Simulation summary

Q: What does G₀W₀@PBEsol give for Co2Pt in Pnma?
A: The excited-electron lifetime at 2 eV from one-shot GW on top of PBEsol is 2.8 fs, the PBEsol+G₀W₀ inelastic mean free path (IMFP) of 2 eV electrons is 2.5 nm, the PBEsol+G₀W₀ inelastic mean free path (IMFP) of 5 eV electrons is 1.5 nm, the quasihole lifetime at 2 eV from one-shot GW on top of PBEsol is 2.1 fs, the hole IMFP at 2 eV from PBEsol-based G0W0 is 0.4 nm and the λ_maj/λ_min for 2 eV electrons (G0W0/PBEsol) is 10.1.